Simulation summary

## α-Ga2O3 (R-3c) with W on 6.25% of the Ga sites (2.6×10²¹ cm⁻³), periodic array of neutral dopants, at the undoped r2SCAN lattice, no spin-orbit coupling
TASK on r2SCAN geometries results
remark: not checked against measurements
share of the conduction band edge on W: 1.4 %
spin splitting of the conduction band edge (minority minus majority): 0.116 eV

## Zn2SnO4 (P4122) with 3.12% of the Zn atoms replaced by W (7.7×10²⁰ cm⁻³), periodic supercell, dopant charge state q = 0, site next to 6 O, undoped r2SCAN cell parameters, site point group 2, SOC not included
LAK on r2SCAN geometries results
remark: not checked against measurements
share of the conduction band edge on W: 22 %
spin splitting of the conduction band edge (minority minus majority): -0.051 eV